Relaxed structures from a DFT study of these cases:
- an O vacancy with added S near the interface of amorphous HfO2 on amorphous Al2O3
- an O vacancy near the interface of amorphous HfO2 on amorphous Al2O3

They can include metastable forms and reference structures, such as a clean host or a free molecule. Learned potentials proposed many of the starting structures, and made any amorphous part.

A periodic cell (Al52Hf40O157S, charge +3, net moment 1 μB), relaxed in r2SCAN:
250
Lattice="11 0 0 0 11 0 0 0 23.3476" pbc="T T T"
Al 3.32 7.159 0.043
O 0.763 4.518 0.152
Hf 0.077 6.564 0.21
Hf 1.189 9.493 0.385
Hf 4.705 2.317 0.461
O 9.686 3.107 0.539
O 2.432 0.165 0.565
O 3.775 5.452 0.558
O 7.118 7.263 0.656
Hf 8.192 1.855 0.831
Hf 4.549 9.992 0.957
Hf 8.122 8.931 1.108
O 1.73 7.587 1.245
O 10.105 8.237 1.16
O 4.442 7.809 1.347
O 8.58 10.97 1.477
O 7.549 4.992 1.581
O 0.977 1.92 1.682
Hf 5.441 5.824 1.793
O 6.325 9.79 1.834
O 4.477 1.152 2.028
O 5.124 3.766 1.969
Hf 0.12 3.764 2.114
O 10.309 5.74 2.08
O 0.932 9.781 2.419
Hf 2.357 0.682 2.727
O 7.169 1.783 2.716
O 3.503 9.929 2.665
O 1.751 4.354 2.96
Hf 3.038 7.986 3.094
Hf 10.847 8.059 3.111
O 8.463 8.992 3.178
Hf 8.482 5.263 3.329
Hf 7.374 10.842 3.348
O 4.096 6.293 3.423
O 9.586 3.488 3.507
O 6.688 6.499 3.481
Hf 5.285 2.604 3.662
O 1.414 6.973 3.749
O 3.452 1.793 4.093
O 9.511 6.927 4.233
O 7.096 3.979 4.303
O 8.982 0.458 4.441
O 1.253 0.78 4.409
Hf 2.574 5.172 4.512
O 4.467 4.191 4.577
Hf 7.567 7.953 4.753
Hf 8.415 2.427 4.919
O 6.52 9.77 4.899
O 3.284 8.487 5.002
O 10.887 8.961 4.962
O 6.45 1.574 5.182
Hf 5.747 5.589 5.362
Hf 10.765 10.948 5.372
O 1.873 3.509 5.502
O 7.829 5.999 5.662
O 5.842 7.572 5.863
O 4.19 0.198 6.04
Hf 2.601 1.534 5.987
O 10.296 1.934 6.067
Hf 4.684 9.246 6.098
O 10.135 5.106 6.206
O 1.384 6.061 6.169
Hf 10.456 7.146 6.2
O 8.682 8.487 6.344
O 3.933 5.773 6.559
O 4.225 2.69 6.717
O 8.236 3.102 6.814
O 1.432 10.892 6.774
Hf 0.829 4.154 7.039
Hf 5.632 1.265 7.189
O 6.264 4.851 7.207
Hf 8.34 5.004 7.323
O 9.908 10.59 7.355
O 0.814 8.089 7.51
O 7.727 0.829 7.561
Hf 7.892 9.851 7.559
Hf 2.578 6.952 7.706
O 5.873 10.149 7.738
O 1.601 2.352 7.782
Hf 9.507 1.726 7.95
O 3.728 8.665 7.922
Hf 4.524 4.209 7.99
O 9.412 6.721 8.102
Hf 0.662 9.957 8.318
O 10.232 3.773 8.352
O 2.226 4.984 8.354
O 3.848 0.804 8.553
O 5.854 2.647 8.793
O 0.012 0.775 9.35
O 8.427 9.389 9.39
O 8.023 4.974 9.545
O 4.613 5.658 9.534
Hf 4.31 10.101 9.483
Hf 2.177 1.579 9.572
O 3.527 3.2 9.607
O 2.104 10.377 9.723
O 9.004 2.202 9.904
O 2.522 7.003 9.872
Hf 9.483 7.584 9.907
O 5.816 8.615 10.007
O 0.102 8.675 10.016
Hf 9.902 4.043 10.297
O 5.847 0.177 10.419
O 1.066 3.882 10.55
Hf 2.817 4.941 10.463
Hf 5.254 2.267 10.731
Hf 4.544 7.314 10.74
S 7.36 4.282 10.846
O 10.234 6 10.964
Hf 7.199 9.8 11.073
O 3.591 1.214 11.18
O 3.574 9.052 11.231
Hf 10.159 0.973 11.279
O 8.266 7.894 11.456
Hf 1.496 9.102 11.478
O 1.207 1.522 11.616
O 8.264 0.372 11.757
O 4.459 3.948 11.775
O 10.168 2.948 11.997
O 5.912 6.613 12.135
O 10.92 10.214 12.117
Al 0.905 3.267 12.239
O 3.348 6.136 12.195
O 6.382 2.116 12.558
Al 2.694 1.234 12.727
Al 10.614 6.212 12.691
Al 5.011 5.235 12.842
O 0.93 7.503 12.755
Al 7.363 7.352 12.928
O 6.812 9.169 12.977
O 0.72 4.888 13.081
O 2.061 10.47 13.229
Al 8.02 1.438 13.252
O 2.209 2.938 13.396
O 8.896 6.105 13.368
O 9.818 0.929 13.59
Al 2.413 6.795 13.598
O 4.163 0.713 13.681
O 6.452 4.577 13.87
Al 0.251 10.779 13.899
Al 5.563 1.652 14.095
O 3.401 8.213 14.066
O 8.577 2.931 14.177
Al 8.18 4.629 14.184
Al 3.54 10.066 14.301
O 6.959 0.572 14.472
O 4.452 5.765 14.499
Al 6.774 9.812 14.634
Al 1.515 4.146 14.712
O 6.728 7.313 14.723
O 0.812 1.248 14.931
Al 10.163 2.212 14.899
Al 4.833 7.564 15.017
O 1.963 5.905 15.085
O 5.127 9.504 15.24
O 10.725 9.696 15.187
O 10.79 3.897 15.315
Al 5.426 4.545 15.339
O 5.221 2.762 15.489
O 8.126 9.259 15.639
O 3.048 10.853 15.815
O 8.348 5.237 15.866
Al 8.119 7.421 15.95
O 2.371 3.246 16.014
Al 2.159 1.39 16.066
O 9.913 7.134 16.13
O 9.536 1.284 16.269
Al 9.248 10.474 16.382
Al 10.213 5.248 16.455
Al 0.011 8.51 16.488
O 4.254 7.296 16.664
Al 2.283 6.317 16.842
O 5.851 4.942 17
O 1.585 7.978 17.146
Al 4.277 10.337 17.07
Al 5.506 2.348 17.269
O 7.224 2.892 17.434
Al 7.633 4.716 17.449
O 0.698 5.571 17.354
O 5.34 0.672 17.521
O 7.314 7.187 17.521
Al 8.503 1.705 17.61
O 10.312 9.743 17.622
O 7.996 0.029 17.655
O 2.515 1.579 17.763
Al 2.536 3.414 17.812
Al 5.554 7.601 17.831
O 3.174 5.196 17.929
O 9.553 4.435 17.954
O 5.46 9.311 17.991
O 2.91 10.103 18.238
O 4.398 3.178 18.461
Al 4.872 4.987 18.543
Al 2.072 8.685 18.71
Al 6.749 10.336 18.672
O 1.145 3.567 18.939
Al 0.16 5.077 19.039
O 9.145 2.095 19.172
O 7.619 5.181 19.171
O 5.285 6.604 19.222
Al 10.661 10.415 19.238
Al 2.658 0.539 19.289
Al 7.971 7.048 19.325
O 0.826 0.676 19.537
O 9.693 6.965 19.517
O 7.54 8.92 19.513
Al 8.818 3.879 19.649
O 0.645 9.032 19.683
O 1.097 6.296 19.978
O 3.036 7.952 19.964
O 6.683 0.468 20.132
Al 0.962 2.34 20.205
O 2.718 2.022 20.318
O 5.344 4.459 20.321
Al 3.956 3.227 20.444
O 9.433 10.798 20.412
Al 10.982 7.603 20.467
Al 8.263 1.296 20.563
O 10.287 4.263 20.562
O 3.768 10.675 20.568
Al 2.674 6.341 20.799
O 7.844 3.07 20.911
Al 5.718 6.127 21.026
O 2.961 4.561 21.139
O 7.251 7.038 21.063
Al 7.219 8.79 21.239
Al 3.957 8.918 21.172
Al 5.271 0.344 21.29
O 5.056 2.277 21.471
O 5.629 9.41 21.624
Al 6.385 3.516 21.686
O 4.308 6.993 21.743
O 0.463 2.42 21.923
O 0.091 8.12 22.179
Al 9.557 10.646 22.158
O 8.504 1.039 22.34
Al 10.382 3.877 22.362
O 6.377 5.129 22.465
O 1.946 6.369 22.459
O 8.4 9.326 22.456
O 9.463 5.557 22.735
O 3.102 8.967 22.825
Al 2.519 4.57 22.922
O 0.097 10.966 22.92
O 5.194 0.431 23.067
Al 1.344 1.544 23.282
O 6.644 2.742 23.338
O 2.825 2.806 23.253
Al 7.8 5.77 23.315

A periodic cell (Al52Hf40O157S, charge +4), relaxed in r2SCAN:
250
Lattice="11 0 0 0 11 0 0 0 23.3476" pbc="T T T"
Al 3.315 7.154 0.032
O 0.753 4.526 0.152
Hf 0.06 6.571 0.207
Hf 4.696 2.352 0.43
Hf 1.174 9.509 0.379
O 2.428 0.169 0.534
O 9.68 3.117 0.547
O 3.759 5.455 0.555
O 7.085 7.276 0.652
Hf 8.183 1.856 0.802
Hf 4.546 9.987 0.905
Hf 8.104 8.951 1.12
O 10.077 8.229 1.174
O 1.687 7.603 1.283
O 4.441 7.798 1.332
O 7.571 5.016 1.544
O 8.571 10.973 1.468
O 0.99 1.922 1.657
Hf 5.474 5.84 1.746
O 6.301 9.817 1.829
O 5.136 3.794 1.945
O 4.418 1.215 2.007
Hf 0.143 3.752 2.1
O 10.332 5.74 2.085
O 0.914 9.825 2.418
O 7.134 1.788 2.633
O 3.494 9.921 2.606
Hf 2.369 0.678 2.7
O 1.767 4.318 2.99
Hf 3.079 7.974 3.074
Hf 10.899 8.043 3.08
O 8.429 9.022 3.186
Hf 8.514 5.281 3.283
O 4.141 6.279 3.438
Hf 7.347 10.868 3.354
O 9.603 3.498 3.49
O 6.716 6.491 3.458
Hf 5.307 2.597 3.593
O 1.464 6.961 3.771
O 3.572 1.639 4.173
O 9.531 6.949 4.209
O 1.235 0.909 4.348
O 7.108 3.967 4.28
O 8.996 0.489 4.404
Hf 2.603 5.182 4.51
O 4.471 4.135 4.586
Hf 7.577 7.958 4.736
Hf 8.474 2.446 4.893
O 10.926 8.965 4.929
O 6.458 9.743 4.869
O 6.515 1.49 5.043
O 3.321 8.535 4.961
Hf 5.788 5.536 5.296
Hf 10.799 10.958 5.294
O 1.959 3.508 5.537
O 7.85 5.995 5.64
O 5.863 7.5 5.85
Hf 2.613 1.535 5.971
O 10.323 1.973 6.036
Hf 4.727 9.13 6.123
O 10.154 5.1 6.168
O 1.385 6.061 6.197
Hf 10.526 7.179 6.17
O 4.161 0.121 6.321
O 8.713 8.511 6.304
O 3.918 5.77 6.514
O 1.448 10.898 6.603
O 4.368 2.62 6.835
O 8.229 3.088 6.812
Hf 5.74 1.145 7
Hf 0.828 4.142 7.02
O 6.264 4.783 7.181
Hf 8.39 5.019 7.28
O 10.012 10.62 7.343
O 7.784 0.797 7.541
O 0.889 8.171 7.491
Hf 8.033 9.817 7.611
O 6.007 10.012 7.716
O 1.618 2.312 7.786
Hf 2.553 6.963 7.762
Hf 9.558 1.715 7.92
Hf 4.449 4.333 7.906
O 3.804 8.569 7.947
O 9.554 6.794 8.05
O 10.244 3.774 8.347
O 2.257 4.933 8.319
Hf 0.844 10.065 8.283
O 5.084 1.137 8.942
O 2.512 10.848 9.149
O 0.068 0.74 9.413
O 8.13 5.254 9.437
Hf 4.53 10.214 9.414
O 3.626 3.179 9.517
O 4.59 5.721 9.484
O 8.537 9.399 9.456
Hf 2.023 1.778 9.715
O 6.464 3.39 9.738
O 9.03 2.149 9.863
O 2.447 6.906 9.864
Hf 9.622 7.588 9.894
O 5.819 8.628 10.033
O 0.269 8.761 10.025
Hf 9.749 4.03 10.269
O 1.151 3.721 10.543
Hf 2.867 4.885 10.46
S 7.198 4.508 10.565
Hf 4.443 7.381 10.698
Hf 5.213 2.101 10.87
O 10.33 5.965 10.943
O 3.368 9.122 11.003
O 5.699 10.96 10.963
O 3.41 1.311 11.219
Hf 7.258 9.713 11.154
Hf 10.093 0.96 11.304
O 8.302 7.774 11.4
O 1.075 1.471 11.745
O 4.462 3.951 11.748
Hf 1.424 9.006 11.694
O 8.211 0.392 11.774
O 10.089 2.993 11.982
O 3.308 6.132 12.151
O 5.809 6.737 12.17
O 10.837 10.16 12.173
Al 0.837 3.258 12.268
O 6.335 2.119 12.642
Al 10.582 6.146 12.696
Al 2.6 1.225 12.81
Al 5.014 5.258 12.799
Al 7.377 7.284 12.919
O 0.89 7.437 12.856
O 7.033 9.103 13.044
O 0.703 4.858 13.098
Al 7.968 1.43 13.291
O 8.86 6.02 13.327
O 2.007 10.441 13.285
O 2.16 2.929 13.424
O 9.782 0.944 13.598
Al 2.444 6.698 13.638
O 4.103 0.71 13.695
O 6.411 4.599 13.866
Al 0.184 10.776 13.936
O 3.356 8.193 14.015
Al 5.519 1.611 14.156
O 8.527 2.909 14.225
Al 8.13 4.599 14.211
Al 3.527 10.043 14.323
O 4.378 5.758 14.448
O 6.928 0.54 14.509
Al 1.483 4.112 14.743
O 6.719 7.255 14.732
Al 6.794 9.778 14.657
Al 10.123 2.204 14.93
O 0.785 1.228 14.956
Al 4.828 7.56 14.974
O 1.929 5.859 15.119
O 5.123 9.452 15.126
O 10.667 9.689 15.212
O 10.757 3.879 15.335
Al 5.363 4.549 15.325
O 5.187 2.758 15.511
O 8.09 9.23 15.715
O 3.048 10.836 15.843
O 8.32 5.226 15.877
O 2.345 3.216 16.037
Al 8.088 7.394 15.966
Al 2.128 1.367 16.099
O 9.886 7.115 16.125
O 9.509 1.264 16.29
Al 9.21 10.456 16.426
Al 10.182 5.24 16.469
Al 10.972 8.494 16.502
O 4.237 7.279 16.623
Al 2.248 6.31 16.857
O 5.803 4.928 16.994
O 1.557 7.975 17.152
Al 4.205 10.381 17.159
Al 5.482 2.365 17.294
O 0.662 5.573 17.37
O 7.199 2.897 17.457
Al 7.59 4.729 17.46
O 7.28 7.159 17.531
O 5.313 0.686 17.566
Al 8.476 1.705 17.625
O 10.285 9.723 17.646
O 7.963 0.031 17.683
O 2.496 1.562 17.792
Al 2.514 3.405 17.829
Al 5.519 7.597 17.808
O 3.14 5.198 17.943
O 9.521 4.44 17.969
O 5.416 9.313 17.954
O 2.845 10.106 18.284
O 4.36 3.182 18.48
Al 4.837 4.995 18.549
Al 2.022 8.672 18.727
Al 6.699 10.339 18.674
O 1.116 3.564 18.94
Al 0.133 5.072 19.048
O 9.138 2.088 19.179
O 7.583 5.181 19.187
O 5.259 6.615 19.216
Al 2.607 0.541 19.337
Al 7.921 7.048 19.338
Al 10.63 10.41 19.251
O 9.642 6.99 19.534
O 7.451 8.908 19.522
O 0.782 0.681 19.561
Al 8.792 3.876 19.647
O 0.614 9.034 19.71
O 1.052 6.304 19.99
O 3.009 7.951 19.965
O 6.651 0.461 20.142
Al 0.912 2.35 20.211
O 2.673 2.029 20.347
O 5.31 4.47 20.324
Al 3.916 3.234 20.448
O 9.387 10.774 20.407
Al 10.934 7.609 20.483
Al 8.237 1.288 20.556
O 10.263 4.257 20.564
O 3.749 10.677 20.583
Al 2.635 6.349 20.797
O 7.811 3.064 20.893
Al 5.685 6.132 21.024
O 2.926 4.576 21.132
O 7.226 7.035 21.096
Al 3.93 8.915 21.175
Al 5.249 0.36 21.297
Al 7.18 8.793 21.259
O 5.028 2.288 21.463
Al 6.362 3.528 21.669
O 4.283 6.999 21.739
O 5.592 9.411 21.681
O 0.434 2.428 21.93
O 0.067 8.133 22.193
Al 9.538 10.637 22.152
O 8.495 1.038 22.323
Al 10.364 3.881 22.367
O 6.335 5.137 22.474
O 1.926 6.386 22.469
O 8.376 9.323 22.462
O 9.455 5.571 22.723
O 3.074 8.956 22.827
Al 2.502 4.58 22.916
O 0.083 10.966 22.904
O 5.196 0.463 23.071
O 2.812 2.819 23.229
Al 1.342 1.549 23.257
O 6.639 2.758 23.311
Al 7.784 5.807 23.265

A periodic cell (Al52Hf40O157S, charge +2), relaxed in r2SCAN:
250
Lattice="11 0 0 0 11 0 0 0 23.3476" pbc="T T T"
Al 7.785 5.75 0.011
Al 3.295 7.175 0.054
O 0.747 4.521 0.163
Hf 0.051 6.561 0.254
Hf 1.187 9.502 0.358
Hf 4.691 2.303 0.454
O 9.667 3.099 0.535
O 2.427 0.169 0.572
O 3.754 5.467 0.555
O 7.085 7.254 0.674
Hf 8.171 1.849 0.825
Hf 4.504 10.004 1.006
Hf 8.057 8.944 1.098
O 1.727 7.61 1.22
O 10.043 8.235 1.156
O 4.405 7.847 1.358
O 8.575 10.979 1.484
O 7.499 4.985 1.616
O 0.966 1.932 1.687
Hf 5.391 5.833 1.825
O 6.303 9.821 1.828
O 4.429 1.15 2.032
O 5.081 3.763 1.951
O 10.213 5.67 2.049
Hf 0.057 3.762 2.133
O 0.892 9.85 2.38
O 7.098 1.781 2.66
O 3.459 9.94 2.737
Hf 2.342 0.719 2.756
O 1.687 4.395 2.956
Hf 2.921 8.005 3.121
Hf 10.701 8.272 3.124
O 8.444 9.029 3.176
O 3.951 6.299 3.348
Hf 8.453 5.278 3.363
Hf 7.363 10.881 3.368
O 9.542 3.486 3.538
O 6.596 6.471 3.506
Hf 5.278 2.62 3.649
O 1.221 7.124 3.732
O 3.455 1.833 4.123
O 9.453 6.98 4.195
O 7.062 3.967 4.342
O 1.249 0.833 4.436
O 8.957 0.514 4.477
Hf 2.588 5.131 4.498
O 4.487 4.234 4.552
Hf 7.495 7.949 4.739
O 6.36 9.738 4.765
Hf 8.383 2.471 4.997
O 10.813 9.106 4.977
O 6.439 1.545 5.147
O 3.227 8.38 5.083
Hf 10.759 0.068 5.45
O 1.862 3.512 5.501
Hf 5.765 5.548 5.492
O 7.81 6.012 5.647
O 5.781 7.55 5.897
O 4.147 0.224 6.055
Hf 2.607 1.617 6.057
O 10.286 2.026 6.127
O 10.145 5.128 6.112
O 1.442 6.069 6.05
Hf 10.591 7.218 6.093
Hf 4.661 9.27 6.054
O 8.59 8.608 6.247
O 3.91 5.62 6.639
O 1.393 0.026 6.832
O 4.29 2.786 6.809
O 8.18 3.17 6.86
Hf 0.734 4.199 6.996
Hf 5.62 1.253 7.158
O 6.362 4.986 7.382
Hf 8.454 5.106 7.383
O 0.955 8.198 7.36
O 9.89 10.62 7.42
O 7.708 0.833 7.501
Hf 2.657 6.953 7.588
Hf 7.9 9.846 7.587
O 5.856 10.144 7.709
O 1.645 2.5 7.819
O 9.591 6.929 7.857
O 3.705 8.708 7.919
Hf 9.449 1.753 8.001
Hf 4.74 4.189 8.246
O 10.171 3.78 8.348
Hf 0.653 9.953 8.357
O 1.511 5.446 8.46
O 3.795 0.845 8.599
O 5.843 2.477 8.812
O 4.031 6.01 9.25
O 0.012 0.863 9.362
O 8.373 9.266 9.389
Hf 4.274 10.081 9.443
O 8.396 5.407 9.47
Hf 2.185 1.73 9.619
O 3.338 3.555 9.653
Hf 9.411 7.371 9.84
O 2.087 10.39 9.763
O 8.88 2.203 9.916
O 10.986 8.671 9.933
O 5.754 8.548 10.032
Hf 9.702 4.048 10.277
Hf 2.288 5.228 10.293
O 2.261 7.323 10.286
O 5.856 0.085 10.441
O 0.911 3.746 10.493
S 6.467 4.553 10.701
Hf 5.539 2.1 10.816
Hf 4.415 7.348 10.835
O 10.45 5.986 10.962
Hf 7.224 9.676 11.076
O 3.653 1.493 11.211
Hf 10.157 0.943 11.277
O 3.625 9.155 11.288
O 8.226 7.768 11.431
Hf 1.484 9.015 11.384
O 1.203 1.498 11.657
O 5.064 4.022 11.688
O 8.273 0.301 11.753
O 10.083 2.934 12.017
O 10.914 10.181 12.091
Al 0.851 3.239 12.225
O 3.318 5.914 12.213
O 5.735 6.828 12.355
Al 2.72 1.244 12.727
O 6.458 1.982 12.668
Al 10.632 6.203 12.704
O 0.915 7.492 12.844
Al 5.047 5.298 12.918
Al 7.369 7.319 12.954
O 6.956 9.148 13.024
O 0.723 4.857 13.071
O 2.078 10.46 13.225
Al 8.07 1.34 13.312
O 2.239 2.958 13.361
O 8.907 6.032 13.351
O 9.839 0.879 13.614
Al 2.393 6.733 13.591
O 4.192 0.675 13.673
O 6.479 4.589 13.936
Al 0.289 10.73 13.864
O 3.408 8.146 14.043
Al 5.612 1.541 14.18
Al 8.206 4.57 14.206
O 8.583 2.865 14.252
Al 3.542 10.021 14.27
O 7.016 0.487 14.574
O 4.446 5.702 14.567
Al 1.542 4.111 14.695
Al 6.819 9.723 14.685
O 6.758 7.302 14.773
O 0.849 1.232 14.907
Al 10.197 2.174 14.914
Al 4.841 7.523 15.006
O 1.966 5.862 15.093
O 5.135 9.452 15.213
O 10.751 9.687 15.194
O 10.818 3.866 15.319
Al 5.444 4.488 15.377
O 5.258 2.7 15.529
O 8.165 9.21 15.713
O 3.08 10.823 15.805
O 8.38 5.212 15.885
O 2.4 3.211 16.005
Al 8.151 7.377 15.982
Al 2.182 1.357 16.055
O 9.946 7.101 16.135
O 9.607 1.261 16.31
Al 9.281 10.455 16.4
Al 10.243 5.217 16.458
Al 0.033 8.488 16.48
O 4.253 7.267 16.663
Al 2.308 6.29 16.838
O 5.869 4.904 17.029
O 1.6 7.95 17.148
Al 4.28 10.302 17.072
Al 5.54 2.31 17.312
O 0.722 5.543 17.364
O 7.255 2.87 17.469
Al 7.654 4.709 17.471
O 7.327 7.132 17.542
O 5.365 0.627 17.551
Al 8.552 1.698 17.627
O 10.34 9.711 17.633
O 8.025 0.028 17.669
O 2.525 1.549 17.758
Al 2.544 3.384 17.807
Al 5.561 7.562 17.825
O 3.189 5.157 17.927
O 9.573 4.423 17.972
O 5.476 9.274 17.966
O 2.912 10.079 18.238
O 4.411 3.142 18.478
Al 4.878 4.957 18.559
Al 6.742 10.339 18.649
Al 2.072 8.661 18.713
O 1.151 3.539 18.94
Al 0.178 5.055 19.043
O 9.182 2.084 19.197
O 7.633 5.163 19.197
O 5.279 6.58 19.223
Al 10.665 10.387 19.249
Al 2.657 0.52 19.29
Al 7.975 7.038 19.337
O 0.826 0.656 19.54
O 9.693 6.971 19.536
O 7.546 8.921 19.491
Al 8.831 3.867 19.667
O 0.659 9.015 19.706
O 1.102 6.287 19.977
O 3.044 7.937 19.962
O 6.682 0.461 20.128
Al 0.954 2.319 20.211
O 2.71 2.006 20.323
O 5.335 4.446 20.333
O 9.434 10.778 20.418
Al 3.943 3.212 20.458
Al 10.986 7.588 20.488
Al 8.262 1.281 20.562
O 10.297 4.264 20.574
O 3.765 10.667 20.56
Al 2.674 6.335 20.81
O 7.838 3.051 20.906
Al 5.716 6.123 21.034
O 2.954 4.553 21.146
O 7.236 7.049 21.051
Al 7.217 8.798 21.212
Al 3.957 8.91 21.17
Al 5.27 0.326 21.293
O 5.051 2.261 21.472
O 5.629 9.41 21.591
Al 6.381 3.509 21.681
O 4.303 6.99 21.751
O 0.458 2.42 21.93
O 0.076 8.119 22.198
Al 9.546 10.635 22.165
O 8.489 1.025 22.337
Al 10.38 3.883 22.373
O 6.392 5.123 22.453
O 1.927 6.369 22.459
O 8.374 9.326 22.456
O 9.442 5.559 22.741
O 3.092 8.98 22.809
Al 2.502 4.578 22.931
O 0.088 10.972 22.91
O 5.171 0.408 23.073
Al 1.339 1.553 23.294
O 6.626 2.738 23.329
O 2.816 2.811 23.252
